Q: What does DFT-r2SCAN give for ZrTiGe$_2$ (space group P2/m)?
A: The density of states within about 0.2 eV of the Fermi level is 0.379 states/eV per atom, the mean Fermi velocity is 3.910 10⁵ m/s, the Drude plasma energy (mean over directions) is 3.855 eV and the resistivity times mean free path, ρλ (mean over directions) is 18.36 10⁻¹⁶ Ω m².

Q: What does HISS give for CdY$_2$Ag (space group P4/mmm) (-1.2% biaxial strain in the (001) plane)?
A: The density of states within about 0.2 eV of the Fermi level is 0.598 states/eV per atom, the mean Fermi velocity is 5.251 10⁵ m/s, the energy relative to the unstrained cell is 2.903 meV/atom and the mean in-plane stress, positive in tension is -1.171 GPa.

Task: estimate the DFT-PBEsol result for VPt (space group Cmmm).
Answer: density of states within about 0.2 eV of the Fermi level 0.983 states/eV per atom and mean Fermi velocity 2.735 10⁵ m/s

Task: estimate the SG4 result for Al$_2$InGa (space group P4/mmm) (remark: doubtful).
Answer: density of states within about 0.2 eV of the Fermi level 0.402 states/eV per atom and mean Fermi velocity 11.95 10⁵ m/s